{"formula": "NaBr", "case": "Schottky pair, rock-salt", "xc": "RPA+ on r2SCAN's orbitals", "defect formation energy (components far apart, each fully charged) [eV]": 2.09}
{"formula": "corundum alumina", "case": "point defect V_O[0], q = 0", "xc": "HSE", "remark": "this method missed its lab check", "E_f relative to half a free O2 molecule [eV]": 7.14}